Computed values

At the r²SCAN molecular dynamics level, one impact of a neutral 25 eV Ar atom on initially bare TiN(100), after adding 8.4 O per nm² (θ = 0° from the surface normal, impact parameter b = 1.91 Å (O, height 0.2 Å) and 0.89 Å (N, depth 2.0 Å), T_slab = 0 K, depth = 0 at the topmost host atom, negative above) (remark: one trajectory, not a mean) shows a potential energy change at 39.2 fs of 14.60 eV, a potential energy change at 129 fs of 13.33 eV, a potential energy change at 208.9 fs of 10.94 eV, a potential energy change at 258.9 fs of 8.90 eV, a potential energy change at 334.5 fs of 8.32 eV and a potential energy change at 376.6 fs of 7.82 eV.

At the r²SCAN molecular dynamics level, the recoil ejection of Cl from the surface of initially bare Pt(111), then modified (added Cl: 1.2 per nm²) (kick along the outward normal to the Cl atom, which has 3 Cl-Pt bonds to the surface and is outermost, 0.80 nm² cell at 0 K, one trajectory after a recoil of 3.014 eV) shows a potential energy change at 14.49 fs of 0.58 eV, a potential energy change at 27.71 fs of 1.30 eV, a potential energy change at 47.81 fs of 1.99 eV, a potential energy change at 73.92 fs of 2.31 eV and a potential energy change at 105.18 fs of 2.48 eV.

According to r²SCAN molecular dynamics, one impact of a neutral 15 eV Ar atom on Mo(110), with half a layer of O in threefold hollows (2×1) (incident along the normal, aimed at a point 0.1 Å from the middle of the widest gap between the top atoms, on a line that passes 1.57 Å from Mo 0.1 Å below the top and 1.60 Å from Mo 0.1 Å below the top, slab at 0 K, depths below the host's highest atom, negative above it) (remark: one trajectory, not a mean) has a potential energy change at 1.3 fs of -0.04 eV, a potential energy change at 8.9 fs of 0.00 eV, a potential energy change at 16.6 fs of 0.38 eV, a potential energy change at 24.5 fs of 1.82 eV, a potential energy change at 33.1 fs of 6.11 eV and a potential energy change at 40 fs of 10.42 eV.

At the r²SCAN molecular dynamics level, the recoil ejection of F from the surface of Si(111), with one H on each top Si atom, then modified (added HF: 3.5 per nm²) (kick along the outward normal to the F atom, which has 1 F-Si bond to the surface and lies 0.28 Å below the highest atom, 1.15 nm² cell at 0 K, one trajectory after a recoil of 4.66 eV) (remark: may be off, as the trajectory didn't conserve energy well) shows a potential energy change at 8.06 fs of 0.82 eV, a potential energy change at 17.01 fs of 1.71 eV, a potential energy change at 36.51 fs of 1.98 eV, a potential energy change at 56.01 fs of 3.12 eV, a potential energy change at 146.01 fs of 4.14 eV and a potential energy change at 285.51 fs of 3.45 eV.

At the r²SCAN molecular dynamics level, one impact of a neutral 15 eV Ar atom on amorphous InGaZnO₄ (bare surface) (impinging along the normal, 0.1 Å off the middle of the widest gap between top atoms, lateral distances 1.13 Å to O sitting 1.8 Å below the top and 1.83 Å to Zn sitting 2.4 Å below the top, 0 K slab, depths referenced to the host's top atom (positive below, negative above)) (remark: the total energy wasn't well conserved; one trajectory, not a mean; a learned potential made the glass) shows a potential energy change at 1.3 fs of -0.02 eV, a potential energy change at 8.9 fs of 0.12 eV, a potential energy change at 16.7 fs of 1.18 eV, a potential energy change at 25.1 fs of 3.61 eV, a potential energy change at 34.9 fs of 3.24 eV and a potential energy change at 46.1 fs of 4.79 eV.

According to r²SCAN molecular dynamics, one impact of a neutral 25 eV Ar atom on (101) face of α-cristobalite SiO₂, hydroxylated with 4.9 single silanols per nm², then loaded with 4.9 HCl per nm² (normal incidence, aimed 0.1 Å from the highest Si atom, on a line passing 1.42 Å from Cl 2.3 Å above the top and 0.07 Å from H 0.8 Å above the top, slab at 0 K, depth measured below the host's highest atom, negative above it) (remark: the total energy wasn't well conserved; one trajectory, not a mean) has a potential energy change at 1.2 fs of 0.00 eV, a potential energy change at 7.1 fs of 0.09 eV, a potential energy change at 13 fs of 0.81 eV, a potential energy change at 19 fs of 3.51 eV, a potential energy change at 24 fs of 5.75 eV and a potential energy change at 26.7 fs of 5.29 eV.

According to r²SCAN molecular dynamics, one impact of a neutral 15 eV Ar atom on (100) face of MgO with no adsorbed species (incident along the normal, aimed at a point 0.1 Å from the middle of the widest gap between the top atoms, on a line that passes 1.40 Å from O at the top and 1.45 Å from Mg at the top, slab at 0 K, depths below the host's highest atom, negative above it) (remark: the total energy wasn't well conserved; one trajectory, not a mean) has a potential energy change at 206.1 fs of 4.77 eV.

At the r²SCAN molecular dynamics level, the recoil ejection of OH from the surface of a-HfO₂ dosed with 2.5 HF per nm², starting from the bare surface (single trajectory, recoil energy 8.592 eV, whole OH group kicked along the outward surface normal, 3 O–Hf bonds to the surface, group's O atom 1.76 Å below the topmost atom, 1.19 nm² cell, 0 K) (remark: a learned potential made the glass) shows a potential energy change at 5.58 fs of 1.21 eV, a potential energy change at 11.76 fs of 3.19 eV, a potential energy change at 19.24 fs of 4.59 eV, a potential energy change at 27.98 fs of 5.08 eV, a potential energy change at 36.98 fs of 5.63 eV and a potential energy change at 48.85 fs of 6.18 eV.

At the r²SCAN molecular dynamics level, one impact of a neutral 25 eV Ar atom on WS₂ monolayer (along the surface normal, aim point offset 0.1 Å from the uppermost W atom, line of flight 1.77 Å from a top-layer S and 1.80 Å from a second top-layer S, substrate at 0 K, depths positive below the host's highest atom, negative above) (remark: one trajectory, not a mean) shows a potential energy change at 152.9 fs of 10.03 eV and a potential energy change at 693.7 fs of 9.79 eV.

At the r²SCAN molecular dynamics level, one impact of a neutral 25 eV Cl atom on clean (111) surface of copper (incident perpendicular to a 0 K slab, targeted 0.1 Å from the uppermost Cu atom, undeflected path passing 0.10 Å from a top Cu atom and 1.36 Å from one 2.1 Å below the top, depths positive below and negative above the uppermost host atom) (remark: one trajectory, not a mean) shows a potential energy change at 504.9 fs of 6.29 eV.

At the r²SCAN molecular dynamics level, the recoil ejection of S from the surface of bare zinc-blende ZnS(110) (single recoil event of 10.14 eV, S knocked outward at 0° to the surface normal, starting 2.05 Å below the highest atom, 4 S-Zn bonds to the substrate, 1.22 nm² supercell at 0 K) shows a potential energy change at 72.05 fs of 7.43 eV, a potential energy change at 85.91 fs of 7.66 eV, a potential energy change at 103.64 fs of 7.97 eV, a potential energy change at 122.66 fs of 8.19 eV, a potential energy change at 139.52 fs of 8.30 eV and a potential energy change at 160.83 fs of 8.41 eV.

At the r²SCAN molecular dynamics level, the recoil ejection of AlF from the surface of AlN(0001), with three F for every four top Al atoms (kick along the outward normal to the group AlF as a whole with ligands that it shared with its neighbours, which has 3 Al-N and 1 F-Al bonds to the surface and whose Al lies 1.81 Å below the highest atom, 1.00 nm² cell at 0 K, one trajectory after a recoil of 13.7 eV) shows a potential energy change at 7.24 fs of 1.63 eV, a potential energy change at 15.16 fs of 4.35 eV, a potential energy change at 24.25 fs of 6.82 eV, a potential energy change at 36.52 fs of 8.46 eV, a potential energy change at 54.69 fs of 9.91 eV and a potential energy change at 77.36 fs of 9.76 eV.